Compound & System & Functional & Remark & Result \\
\hline
α-cristobalite SiO2(101) surface with 4.9 single silanol groups per nm² & band of the O-H stretch of weakly hydrogen-bonded OH bonded to Si (the lower in wavenumber of 2 such; 4 modes per cell) at the reacting site before the step O-H* + RuCpEt(CO)2 → O-Ru(C5H5)(CO)2* + C2H6, cell area 1.6 nm² & r2SCAN+rVV10 & such values missed their lab check in r2SCAN+rVV10 & harmonic wavenumber (intensity-weighted mean) 3696 cm-1; harmonic wavenumber with D in place of H 2692 cm-1 \\
(2×1)-reconstructed Si(100) surface with each dimer atom capped by a single H & band of the C-C stretch of CH bonded to two C (mixed with the bend of CH bonded to two C; the 3rd highest in wavenumber of 4 such; one mode per cell) at the reacting site after the step Si-H* + SiPh(OMe)3 → Si-SiPh(OMe)2* + MeOH, cell area 1.2 nm² & DFT-PBEsol & the product may have lower forms & harmonic wavenumber 1283 cm-1 \\